Simulation summary

AlInAsSb (11-20) (space group R3m, #160) (thickness t = 8.6 Å) was studied in r2SCAN meta-GGA, where its calculated band gap equals 1.21 eV.
Within DD-RSH-CAM, BiSF (space group P63mc) is found to have a calculated widest gap near the Fermi level of 2.570 eV and a calculated gap between filled and empty levels of 2.570 eV.
Gallium replacing tungsten (Ga_W) in WO3 (space group P4/nmm, #129) (on 1 of 8 sublattice sites) was studied in MS0, where its substitution energy equals 7.58 eV.
MgC2 (1 0 0) (space group P4_2/mnm, #136) (thickness t = 15.7 Å) was studied in r2SCAN meta-GGA, where its electron affinity equals 4.20 eV.
Within HSE06 hybrid DFT, a (100) film of MgRuGa (about 10 Å thick (on the ordered crystal's own axes), with In for the outermost Ga) is found to have a calculated band gap of 0.00 eV.
Within r2SCAN meta-GGA, Si substituting for Ga in Ba2Pt5Ga4 (space group Fmmm) (1 in 12) is found to have a substitution energy of -0.01 eV.
NiPt6Co5 (space group Immm, #71) was studied in DFT (PBEsol), where its net moment equals 1.01 μB/atom.
perovskite VGdO3 (1 0 0) (thickness t = 11.2 Å) was studied in HSE06 hybrid DFT (remark: not the ground state; doubtful: it includes the strain energy of another functional's geometry), where its surface energy equals 1.35 J/m2.
Within DFT (PBEsol), WV2Si6 (space group C222, #21) is found to have an elastic Debye temperature of 701.2 K.
Within r²SCAN+D3(BJ), Al5CuIr4 (1 0 1) (space group P4/mmm, #123) (thickness t = 8.8 Å) is found to have a work function of 4.20 eV.
AlIn2As2Sb (space group Cm, #8) was studied in r²SCAN+D3(BJ) (remark: doubtful: it includes the strain energy of another functional's geometry), where its energy of formation equals -0.33 eV/atom.
Within HSE12s, Al2CoMn2B2 (1 0 0) (space group Cmmm, #65) (thickness t = 5.7 Å) is found to have a net moment of 1.10 μB/atom.
Within r²SCAN+D3(BJ)-ATM, Fr2ScTlBr6 (space group Fm-3m) is found to have a calculated widest gap near the Fermi level of 3.268 eV and a calculated gap between filled and empty levels of 3.268 eV.
Within AM05, a neutral iridium vacancy defect (Vac_Ir) (next to 12 Ir) in PtIr3 (space group P4/mmm, #123) (48 atoms per supercell) is found to have a density of states within about 0.4 eV of the Fermi level of 1.112 states/eV per atom.
SnCaF6 (space group Fm-3m, #225) was studied in DD-r²SCANH, where its calculated widest gap near the Fermi level equals 12.47 eV and its calculated gap between filled and empty levels equals 12.47 eV.
Within HSE06 hybrid DFT, Mg3CdB8 (space group P6/mmm) is found to have a density of states within about 0.4 eV of the Fermi level of 0.158 states/eV per atom.
Within r2SCAN meta-GGA, Pt2CoNi3Cu2Ru8 (space group I4mm) (remark: doubtful) is found to have a volume of 12.9 Å³/atom.
Within r2SCAN meta-GGA, PtCo8Rh2 (space group C2/m, #12) is found to have a mean distance from Rh to its 12 nearest neighbours of 2.585 Å.
Sr8ZnAg (space group Cmmm) was studied in r²SCAN+rVV10, where its density of states within about 0.4 eV of the Fermi level equals 1.038 states/eV per atom and its energy of mixing from Sr4Zn and Sr4Ag in the I4/mmm structure equals 5.535 meV/atom.
Within r2SCAN meta-GGA, Zn2MgSe3 (1 0 0) (space group I-4m2, #119) (thickness t = 6.1 Å) is found to have a calculated smallest direct gap of 2.554 eV.
GaZn2AgS4 (space group I-42m, #121) was studied in HISS, where its calculated smallest direct gap equals 3.188 eV.
A neutral Sn-on-Se antisite (7-fold site) in Cs2SrSn2Se4 (space group C2/m) (27-atom cell) was studied in PBEsol+SOC (remark: doubtful: the moment doesn't fit the electron count, so bands are partly filled on this k-mesh), where its net spin moment of the cell equals 1.855 μB, its largest spin moment on one atom equals 0.526 μB and its largest orbital moment on one atom, in size equals 0.014 μB.
Within HSE06 hybrid DFT, a (100) thin film of IrZrSi (around 13 angstroms thick, outermost silicon swapped out for lead) is found to have a density of states within about 0.2 eV of the Fermi level of 0.577 states/eV per atom.
NbHfS2Te2 (space group P2/m, #10) was studied in r²SCAN+D3(BJ), where its density of states within about 0.2 eV of the Fermi level equals 0.516 states/eV per atom.